NaBaAlWO6 (P1, no. 1), (001)-oriented surface / r2SCAN (remark: may be polar) / E_surf: 1.0 J/m²
NbV5In2 (P-4m2) / r2SCAN (remark: the magnetic order is undecided) / largest site-resolved magnetic moment: 1.71 Bohr magnetons / spontaneous magnetization: 0.07 T / magnitude of the spin polarization at the Fermi level: 8 % / FM stabilisation energy against the most favourable competing order: -84 meV per magnetic atom
TiMoO4F2 (P2_1/m, no. 11) / r2SCAN+rVV10 / atomic volume: 12 A^3/atom
Zr2TiMo4CrN3 (P4/mmm, no. 123), (001)-oriented surface, spin polarization neglected / PBEsol / E_surf: 1.7 J/m²
Th4CoPd14In (C2/m, no. 12) / PBEsol / atomic volume: 17 A^3/atom
Y2ZrS5 (Pmc2_1, no. 26), spin polarization neglected / r2SCAN+rVV10 / ρ_calc: 4.35 g/cm^3 / cohesive energy of the solid: 5.92 eV atom⁻¹
Ba3Mg2O5 (Cmc2_1, no. 36), spin polarization neglected / r2SCAN+U / formation enthalpy: -2.8 eV atom⁻¹
ZrTa3Mn4 (Im-3m) / r2SCAN / shear elastic modulus: 108 GPa / modulus of elasticity in tension: 279 GPa
Zn3AuInO5 (P3m1, no. 156), (10-12)-oriented surface / r2SCAN (remark: may be polar) / E_surf: 1.2 J/m²
CaMgFeTe3 (Cm, no. 8) / r2SCAN / ρ_calc: 4.49 g/cm^3 / formation energy ΔEcp relative to the most competing phases: 46 meV per atom / cohesive energy of the solid: 3.54 eV atom⁻¹ / DOS at the Fermi level: 0.06 per eV per atom
Al2MoO6 (Pbcm, no. 57) / r2SCAN / total magnetic moment per atom: 0.0 Bohr magnetons per atom
RbK3Na2Al2H12 (P4/nmm) / r2SCAN / total magnetic moment per atom: 0.0 Bohr magnetons per atom
Ba2RuO6 (Cm, no. 8) / r2SCAN / ρ_calc: 5.76 g/cm^3 / formation energy ΔEcp relative to the most competing phases: 4 meV per atom / cohesive energy of the solid: 4.98 eV atom⁻¹ / DOS at the Fermi level: 0.34 per eV per atom
Ba3Mn4Zn3As4Te4 (I-4m2, no. 119), double counting: following, kelvin: 600 / r2SCAN+DMFT at 600 K, paramagnetic / maximum single-axis long-lived local moment of the paramagnetic phase from DMFT: 4.54 Bohr magnetons / largest DMFT instantaneous local moment m_inst along the spin quantisation axis: 4.59 Bohr magnetons
CaAg4O3 (P-3m1, no. 164) / r2SCAN / atomic volume: 14 A^3/atom
MoC (P4_2mc, no. 105), (106)-oriented surface / r2SCAN / E_surf: 3.5 J/m²
BiZn2Mn2AlTe4 (R3m, no. 160) / r2SCAN+rVV10 / incompressibility: 46 GPa
KNa2P (Fm-3m, no. 225) / LAK / total magnetic moment per atom: 0.0 Bohr magnetons per atom
TaMoFe4GaGe (P4/mmm, no. 123), double counting: fixed, bands: pbesol, kelvin: 600 / PBEsol+DMFT at 600 K with a fixed double counting, paramagnetic / gap in the paramagnetic DMFT spectral function: 0.0 eV / m*/m_band (DMFT): 2.21 / linear specific-heat coefficient γ (DMFT, per f.u.): 59.8 mJ/(mol K²) / maximum single-axis long-lived local moment of the paramagnetic phase from DMFT: 0.73 Bohr magnetons / largest DMFT instantaneous local moment m_inst along the spin quantisation axis: 1.84 Bohr magnetons
Rb4LiInSn3 (Cc, no. 9) / HSE06 / computed direct band gap: 1.14 eV / computed Eg (with SOC): 1.02 eV
LaSnTaO6 (P4/mmm, no. 123) / r2SCAN+rVV10 / total magnetic moment per atom: 0.0 Bohr magnetons per atom
BaSr2Fe4Ru2Ge6 (I4/mmm, no. 139), (001)-oriented surface / r2SCAN / work function φ: 1.3 eV
ordered Ba0.375Sr0.125Ca0.5ReO3 (Pm, no. 6) / HSE06 / computed band gap: 1.5 eV
NpBN (Cmcm, no. 63) / r2SCAN / largest site-resolved magnetic moment: 2.95 Bohr magnetons / spontaneous magnetization: 0.00 T / magnitude of the spin polarization at the Fermi level: 0.00 % / FM stabilisation energy against the most favourable competing order: -13 meV per magnetic atom
Fe2MoO6 (Cc) / r2SCAN+U / largest site-resolved magnetic moment: 3.77 Bohr magnetons / spontaneous magnetization: 0.00 T / FM stabilisation energy against the most favourable competing order: -212 meV per magnetic atom
Nb2AlC MAX phase (P6_3/mmc, no. 194) / PBEsol+DMFT at 600 K with a fixed double counting / magnetic-ion share of the DMFT DOS at the gap edge where that share is smaller (0 if gapless or if a wide band sets the gap): 0.00 %
CrTa2O7 (I-4m2, no. 119), (101)-oriented surface / r2SCAN / E_surf: 1.1 J/m²
Fe5Ni2Be6 (R-3m) / PBEsol / largest site-resolved magnetic moment: 1.68 Bohr magnetons / spontaneous magnetization: 0.84 T / magnitude of the spin polarization at the Fermi level: 18 % / FM stabilisation energy against the most favourable competing order: 15 meV per magnetic atom
Ta2Se3 (P2_1/m, no. 11) / r2SCAN / shear elastic modulus: 46 GPa / modulus of elasticity in tension: 114 GPa
NbFe2AlC2 (P6_3/mmc, no. 194), (10-12)-oriented surface, spin polarization neglected / PBEsol / work function φ: 4.3 eV
Ca3Hf2O7 (Cmc2_1, no. 36) / HSE06 / computed band gap: 6.2 eV
MnTh2N4 (I4/mmm, no. 139) / r2SCAN / shear elastic modulus: 130 GPa / modulus of elasticity in tension: 327 GPa